Task: estimate the r2SCAN+SOC result for Ta_Zr in Zr₂V₃Cr (No. 166) (substituted fraction x = 1/8).
Answer: energy of substitution -0.37 eV

Q: What does HISS+SOC give for a KBiSeTe(112̄0) slab (No. 160) (4.4 Å slab)?
A: The E_vac − E_CBM is 2.93 eV.

Q: What does HSE give for a MnBiSe₂Br(001) slab (No. 62) (12.7 Å slab) (remark: not the ground state)?
A: The average nearest-neighbor distance ⟨d_NN⟩ is 2.652 angstrom, the slab thickness between the outermost nuclei is 11.39 angstrom and the separation of the closest pair of atoms is 2.587 angstrom.

Task: estimate the GGA-PBEsol result for a Pb₂SnS₃(110) slab (No. 59) (11.7 Å slab).
Answer: E_vac − E_CBM 3.59 eV

Q: What does rev-vdW-DF2 give for As_Bi (12-fold site) in Ba₅Bi₂O₂ (No. 123) (substituted fraction x = 1/8) (remark: doubtful: it includes the strain energy of another functional's geometry)?
A: The energy of substitution is 0.19 eV.

Task: estimate the r2SCAN+SOC result for Sc₂AuAg₃ (No. 99).
Answer: mean density of states in a window of roughly ±0.4 eV centred on E_F 0.372 states/eV per atom

Q: What does LDA give for a 2D sheet of PbGeI₄ (No. 12) (layer count 4)?
A: The VBM depth below vacuum is 6.29 eV.

Q: What does PET-OMat-S (machine-learned potential) give for a BaRh₂In(101̄0) slab (No. 194) (8.0 Å slab)?
A: The surface energy γ is 1.14 J/m².

Task: estimate the HSE result for Pb_Si in Fe₂Si (diiron silicide) (No. 164) (substituted fraction x = 1/12) (remark: doubtful: it includes the strain energy of another functional's geometry).
Answer: energy of substitution 0.86 eV

Q: What does vdW-DF-cx give for Pd₄Te (No. 43)?
A: The theoretical band gap E_g is 0.00 eV.

Q: What does rev-vdW-DF2 give for the (110) surface of W2MoGe2Si4 (I4mm) (4.6 Å film)?
A: The mean density of states in a window of roughly ±0.2 eV centred on E_F is 0.731 states/eV per atom.

Task: estimate the PBEsol+D3 result for S substituting for Te in Cd3HgSe2Te2 (Cmm2) (1 in 8) (remark: doubtful: it includes the strain energy of another functional's geometry).
Answer: energy of substitution -0.62 eV